Computed values

[r²SCAN+rVV10] triclinic C₁₃H₁₃ClN₄O₆ (P1̄, triclinic): average electron effective mass = 18.00 m₀
[r²SCAN+rVV10] Ga3AlSb4 (P-43m): average electron effective mass = 0.15 m₀
[r2SCAN meta-GGA] rhombohedral CdF₆Tc (R3̄, rhombohedral): average electron effective mass = 4.10 m₀
[r2SCAN meta-GGA] monoclinic GaO₁₂P₄Rb (C2/m, monoclinic): average electron effective mass = 0.60 m₀
[r2SCAN meta-GGA] monoclinic Ba₂CdH₆O₆ (P2₁/c, monoclinic): average electron effective mass = 0.42 m₀
[r2SCAN meta-GGA] orthorhombic AlNbO₄ (Pbcn, orthorhombic): average electron effective mass = 1.30 m₀
[r²SCAN+rVV10] monoclinic CrK₂S₃ (C2/c, monoclinic): average electron effective mass = 2.20 m₀
[r²SCAN+rVV10] monoclinic Br₄KLiSr (P2₁/m, monoclinic): average electron effective mass = 0.38 m₀
[r²SCAN+rVV10] tetragonal KSe₄TaTl₂ (I4̄2m, tetragonal): average electron effective mass = 1.40 m₀
[r²SCAN+U] monoclinic Ca₂MoO₆Zr (P2₁/c, monoclinic): average electron effective mass = 1.60 m₀
[r2SCAN meta-GGA] monoclinic AlNbO₈Sr₄ (P2₁/c, monoclinic): average electron effective mass = 1.80 m₀
[r2SCAN meta-GGA] tetragonal EuLa₂S₄ (I4̄2d, tetragonal): average electron effective mass = 0.58 m₀
[r²SCAN+rVV10] vacancy-ordered double perovskite Rb2PtBr6 (Fm-3m): average electron effective mass = 0.49 m₀
[r2SCAN meta-GGA] Ba3InRh2O9 (P63/mmc): average electron effective mass = 5.10 m₀
[r2SCAN meta-GGA] MgAl2SnO6 (R3): average electron effective mass = 0.41 m₀
[r2SCAN meta-GGA] CaPuF6 (Fm-3m): average electron effective mass = 23.00 m₀